DFT results

Ca₆Sn₂NS (No. 225) was studied in r2SCAN+rVV10, where its calculated energy gap equals 0.00 eV.